First-principles data

When the complex formed by a Hf-on-In substitution and an interstitial F atom in bixbyite In2O3 in No. 206 (charge +1, spin 1/2, on the In site with 6 O at a mean 2.19 Å, about C1 symmetry, nucleus: In with 6 O at 2.11 to 2.24 Å, 4.61 Å from the atom with the most spin) is calculated with DFT-HSE06 (remark: a lower, rearranged state exists; the isotropic part lacks core polarization), the A_iso(¹¹⁵In) is -25.0 MHz and the axial component of the ¹¹⁵In hyperfine tensor, (A∥ − a_iso)/2 is 1.29 MHz.